{"compound": "orthorhombic La₃Ni₂Si₃", "space_group": "Cmcm", "method": "r2SCAN", "mass density [g/cm³]": 6.07, "E_compound − E_competing phases [meV/atom]": 53, "energy of cohesion [eV/atom]": 5.11, "DOS at the Fermi level [per eV per atom]": 0.50}
{"compound": "MoZn7", "space_group": "Fm-3m", "method": "r2SCAN", "mass density [g/cm³]": 8.04, "energy of cohesion [eV/atom]": 2.01, "DOS at the Fermi level [per eV per atom]": 0.274}
{"compound": "Zr4In2N", "space_group": "I41/amd", "method": "r2SCAN", "mass density [g/cm³]": 7.38, "E_compound − E_competing phases [meV/atom]": 52, "energy of cohesion [eV/atom]": 5.45, "DOS at the Fermi level [per eV per atom]": 0.42}
{"compound": "monoclinic Cs₂₄Pr₇TiO₂₄", "space_group": "Cm", "method": "r2SCAN0", "mass density [g/cm³]": 4.91, "E_compound − E_competing phases [meV/atom]": 86}
{"compound": "triclinic Hg₃Cd₈MnTe₁₂", "space_group": "P1", "method": "r2SCAN+rVV10", "mass density [g/cm³]": 6.22, "E_compound − E_competing phases [meV/atom]": 7, "energy of cohesion [eV/atom]": 2.36}
{"compound": "Ni (nickel)", "system": "non-spin-polarized", "method": "r2SCAN", "mass density [g/cm³]": 9.40, "energy of cohesion [eV/atom]": 4.51, "DOS at the Fermi level [per eV per atom]": 3.419, "measured": "Ni (fc cubic, Fm-3m): density 8.91 g/cm³ (293 K); Ni (fcc, Fm-3m): cohesive energy 4.44 eV per atom"}
{"compound": "TiNbAlC", "space_group": "P-3m1", "method": "r2SCAN", "mass density [g/cm³]": 5.25, "E_compound − E_competing phases [meV/atom]": 21, "energy of cohesion [eV/atom]": 6.28, "DOS at the Fermi level [per eV per atom]": 0.26}
{"compound": "cubic YZrFe₄", "space_group": "F4̄3m", "method": "r2SCAN", "mass density [g/cm³]": 7.09, "E_compound − E_competing phases [meV/atom]": 34, "energy of cohesion [eV/atom]": 4.82, "DOS at the Fermi level [per eV per atom]": 0.31}
{"compound": "N-phase sodium metaniobate", "method": "r2SCAN", "mass density [g/cm³]": 4.55, "E_compound − E_competing phases [meV/atom]": -51, "energy of cohesion [eV/atom]": 5.95, "measured": "NaNbO3 (orthorhombic, Pbcm): density 4.55 g/cm³"}
{"compound": "Cu2HgGeTeSe3", "space_group": "Cm", "method": "r2SCAN+rVV10", "mass density [g/cm³]": 6.56, "E_compound − E_competing phases [meV/atom]": 27, "energy of cohesion [eV/atom]": 3.18}
{"compound": "tetragonal La₈Ge₅Bi", "space_group": "I4̄", "method": "r2SCAN", "mass density [g/cm³]": 6.56, "E_compound − E_competing phases [meV/atom]": 11, "energy of cohesion [eV/atom]": 4.79, "DOS at the Fermi level [per eV per atom]": 0.62}
{"compound": "tetragonal LaIr₄In₆", "space_group": "I4̄2m", "method": "r2SCAN", "mass density [g/cm³]": 10.99, "E_compound − E_competing phases [meV/atom]": 30, "energy of cohesion [eV/atom]": 4.64, "DOS at the Fermi level [per eV per atom]": 0.58}
{"compound": "orthorhombic Sc₂TeS₂", "space_group": "Immm", "method": "r2SCAN+rVV10", "mass density [g/cm³]": 3.77, "E_compound − E_competing phases [meV/atom]": 25, "energy of cohesion [eV/atom]": 5.35}
{"compound": "orthorhombic LiHg₂AlTe₄", "space_group": "Pmn2₁", "method": "r2SCAN+rVV10", "mass density [g/cm³]": 6.10, "E_compound − E_competing phases [meV/atom]": 7, "energy of cohesion [eV/atom]": 2.58}
{"compound": "orthorhombic HfZr₂", "space_group": "Cmcm", "method": "r2SCAN", "mass density [g/cm³]": 8.65, "E_compound − E_competing phases [meV/atom]": 42, "energy of cohesion [eV/atom]": 5.90, "DOS at the Fermi level [per eV per atom]": 0.71}
{"compound": "monoclinic Cu₂GaTe₃", "space_group": "Cc", "method": "r2SCAN", "mass density [g/cm³]": 6.07, "E_compound − E_competing phases [meV/atom]": -3, "energy of cohesion [eV/atom]": 3.17, "DOS at the Fermi level [per eV per atom]": 0.41}
{"compound": "orthorhombic ScPtSi", "space_group": "Pnma", "method": "r2SCAN", "mass density [g/cm³]": 8.96, "E_compound − E_competing phases [meV/atom]": -56, "energy of cohesion [eV/atom]": 6.06, "DOS at the Fermi level [per eV per atom]": 0.36}
{"compound": "monoclinic Ba₃MgSn₃", "space_group": "C2/m", "method": "r2SCAN+rVV10", "mass density [g/cm³]": 5.21, "E_compound − E_competing phases [meV/atom]": 30, "energy of cohesion [eV/atom]": 3.47, "DOS at the Fermi level [per eV per atom]": 0.15}
{"compound": "orthorhombic LaFe₂Al₁₀", "space_group": "Cmcm", "method": "r2SCAN", "mass density [g/cm³]": 4.17, "E_compound − E_competing phases [meV/atom]": 8, "energy of cohesion [eV/atom]": 4.07, "DOS at the Fermi level [per eV per atom]": 0.43}
{"compound": "tetragonal Ag₂BeSnTe₄", "space_group": "I4̄2m", "method": "r2SCAN+rVV10", "mass density [g/cm³]": 5.95, "E_compound − E_competing phases [meV/atom]": 59, "energy of cohesion [eV/atom]": 3.14, "DOS at the Fermi level [per eV per atom]": 0.06}
{"compound": "orthorhombic Ni₂O(PO₄)", "space_group": "Pnma", "method": "r2SCAN", "mass density [g/cm³]": 4.65, "E_compound − E_competing phases [meV/atom]": 16, "energy of cohesion [eV/atom]": 5.06, "DOS at the Fermi level [per eV per atom]": 0.08}
{"compound": "tetragonal barium tungsten oxide", "method": "r2SCAN", "mass density [g/cm³]": 6.33, "E_compound − E_competing phases [meV/atom]": -91, "energy of cohesion [eV/atom]": 6.44, "measured": "density 6.35 g/cm³ (tetragonal)"}
{"compound": "cubic Ga₈BiAs₇", "space_group": "F4̄3m", "method": "r2SCAN", "mass density [g/cm³]": 5.63, "E_compound − E_competing phases [meV/atom]": 37, "energy of cohesion [eV/atom]": 3.18}
{"compound": "pyrochlore Tl₂Mn₂O₇", "method": "r2SCAN", "mass density [g/cm³]": 8.61, "E_compound − E_competing phases [meV/atom]": -21, "energy of cohesion [eV/atom]": 4.22}
{"compound": "orthorhombic V₃SiN", "space_group": "Cmcm", "method": "PBEsol", "mass density [g/cm³]": 5.84, "E_compound − E_competing phases [meV/atom]": 26, "DOS at the Fermi level [per eV per atom]": 0.60}
{"compound": "Zr30Nb6C35Cl", "space_group": "Cm", "system": "no spin", "method": "r2SCAN", "mass density [g/cm³]": 6.72, "energy of cohesion [eV/atom]": 7.58, "DOS at the Fermi level [per eV per atom]": 0.187}
{"compound": "trigonal SrIr₂O₆", "space_group": "P3̄1m", "method": "r2SCAN", "mass density [g/cm³]": 7.46, "E_compound − E_competing phases [meV/atom]": 13, "energy of cohesion [eV/atom]": 5.08}
{"compound": "TiFeSb", "space_group": "F-43m", "method": "r2SCAN", "mass density [g/cm³]": 6.94, "E_compound − E_competing phases [meV/atom]": 22, "energy of cohesion [eV/atom]": 4.32, "DOS at the Fermi level [per eV per atom]": 0.40}
{"compound": "monoclinic Ag₄Ga₃Al(SO₄)₈", "space_group": "C2/m", "method": "r2SCANh", "mass density [g/cm³]": 4.06, "E_compound − E_competing phases [meV/atom]": 1}
{"compound": "orthorhombic LiSrBS₃", "space_group": "Pnma", "method": "r2SCAN+rVV10", "mass density [g/cm³]": 2.80, "E_compound − E_competing phases [meV/atom]": -6, "energy of cohesion [eV/atom]": 4.64}
{"compound": "betaII-lithium zinc orthosilicate", "system": "non-spin-polarized", "method": "r2SCAN", "mass density [g/cm³]": 3.54, "energy of cohesion [eV/atom]": 5.08}
{"compound": "monoclinic Cu₂HgSnTe₃S", "space_group": "Cm", "method": "r2SCAN+rVV10", "mass density [g/cm³]": 6.53, "E_compound − E_competing phases [meV/atom]": 35, "energy of cohesion [eV/atom]": 3.08}